DFT results

When CaOsO2Se in P4/mmm is calculated with SevenNet-0 (machine-learned potential), the Voigt–Reuss–Hill shear modulus is 21.19 GPa, the Hill Young's modulus EH is 60.24 GPa, the C11 is 247.2 GPa, the C12 is 217.7 GPa, the C13 is 66.03 GPa and the C33 is 123.8 GPa.